## β-phase Si3N4(0001) with surface group densities of 6.0 nm⁻² (NH2) and 6.0 nm⁻² (NH), reaction N-H* + Mn(EtCp)2 → N-Mn(EtCp)* + EtCpH (first ligand exchange), 1.50 nm² surface cell
rev-vdW-DF2//r²SCAN+rVV10 results
remark: not checked against measurements
desorption energy of the volatile product: 0.21 eV

## (101)-oriented α-cristobalite SiO2 with 4.9 single surface silanol groups per square nanometer, etch step (*NH)2(*O)SiF + HF(g) + HF(g) → (*NH)2SiF2 + *OH + HF(g) (HF breaking the Si-O back bond, with a second HF as the proton's relay; NH in place of two of the site's O neighbours), 1.63 nm² surface cell
rev-vdW-DF2//r²SCAN+rVV10 results
remark: not checked against measurements; a better way to the gas may need less
E_des of the gaseous product: 0.49 eV